First-principles data

clean (110)-oriented GaAs surface, reaction Zn(CH3)2(g) → ZnCH3* + CH3* (dissociative adsorption; ZnCH3 goes to the As atom and CH3 to the Ga atom) at two bonded surface atoms (bare Ga and bare As), 1.35 nm² cell | r²SCAN+rVV10 | Zn-As distance at the transition state (a bond that the reaction forms): 2.76 Å | C-Ga distance at the transition state (a bond that the reaction forms): 2.19 Å | Zn-C distance at the transition state (a bond that the reaction breaks): 2.15 Å | lower bound on the transition state's imaginary frequency: 42 cm-1